Simulation summary

We ran r2SCAN meta-GGA on GdIr5B3 (space group Pm) and found that its volume is 13.1 Å³ per atom.

We ran r2SCAN+U+rVV10 on ZnCo2MnO4 (space group Pmn21) and found that its volume is 12.1 Å³ per atom.

We ran optB86b-vdW on K2MgSbI (space group Pmmn) and found that its volume is 35.0 Å³ per atom.

When Li4FeCr3O8 (space group P-4m2) is calculated with PBE+U, the volume is 9.0 Å³ per atom.

When CsMoSe2 (space group Cmmm) is calculated with r2SCAN meta-GGA, the volume is 31.0 Å³ per atom.

When C15 GdNi2 is calculated with r2SCAN meta-GGA, the volume is 15.2 Å³ per atom.

We ran DFT (PBE) on ZrOsSb (space group F-43m) and found that its volume is 21.6 Å³ per atom.

We ran r2SCAN+D4 on C4H10O3Se3 (space group P1) and found that its volume is 11.8 Å³ per atom.

When KBiHfS4 (space group Pmm2) is calculated with r2SCAN meta-GGA, the volume is 29.1 Å³ per atom.

When Fe2Hf3Ta2O13 (space group Cm) is calculated with DFT (PBE), the volume is 13.6 Å³ per atom.

We ran r2SCAN+rVV10 on lithium gadolinium tetrafluoride (space group I4_1/a) and found that its volume is 12.2 Å³ per atom.

When Pt4Sn6Sb3Te3 (space group R3) is calculated with r2SCAN meta-GGA, the volume is 26.7 Å³ per atom.